Computed values

Ge₂Zn₂SeTe₃ (P3m1, #156), keeping the Sn₂Zn₂SeTe₃ lattice / r2SCAN+rVV10 / mean distance to the closest neighbouring atom 2.637 angstrom / avg. NN distance at the Ge site (3 neighbors) 2.810 angstrom